DFT results

* HgGeSe<sub>2</sub> (Pmn2<sub>1</sub>, #31): GGA-PBE (remark: doubtful: it relaxed to a cell whose proportions differ from the given one's by over 8%; without LO-TO splitting) top zone-centre optical mode 251 cm⁻¹
* RuAs4 (P21/c): r2SCAN+rVV10 calculated minimum direct band gap 0.535 eV
* Sn<sub>2</sub>GeTe<sub>4</sub>Se<sub>2</sub>, 2D form: r²SCAN density of states within about 0.4 eV of the Fermi energy 0.361 states/eV per atom, mixing enthalpy ΔH<sub>mix</sub> with respect to Sn<sub>2</sub>GeSe<sub>6</sub> and Sn<sub>2</sub>GeTe<sub>6</sub> in the same 2D structure 5.327 meV atom⁻¹
* (010) AlGaAs<sub>2</sub> surface (Cm, #8), film thickness 4.0 Å: LDA ionization energy 5.83 eV
* SeS (C2, #5): vdW-DF-cx calculated band-gap energy 0.65 eV
* (110) IrNiSi<sub>2</sub> surface (Pmc2<sub>1</sub>, #26), film thickness 8.7 Å: GGA-PBE density of states within about 0.2 eV of the Fermi energy 0.431 states/eV per atom
* Mo (Im-3m): r²SCAN density of states within about 0.2 eV of the Fermi energy 0.568 states/eV per atom, mean Fermi speed 8.330 10⁵ m/s
* Mo<sub>4</sub>SeS<sub>3</sub>Te<sub>4</sub>, 2D form: GGA-PBEsol (remark: doubtful) hole conductivity effective mass (directional harmonic mean) 7.098 m_e